Computed values

thermal ALD of Rh on Rh(111) from Rh(EtCp)(CO)2, then CH3OH, doses: 10 Pa for 2 s then 100 Pa for 10 s, with 5 s purges
functional: a mean-field microkinetic model on r2SCAN+rVV10//rev-vdW-DF2 (worse than guessing on published processes)
remark: this model missed its lab check; the model has no sink for the precursor's carbon, so any that stays limits growth; the slab's lower magnetic state isn't used; no growth of Rh, with solid C favoured; that may be false, as this functional puts deposition too far uphill
net Rh growth per cycle (200 °C): 0.00 atoms/nm²
net Rh growth per cycle (300 °C): 0.0074 atoms/nm²
net Rh growth per cycle (400 °C): 0.00 atoms/nm²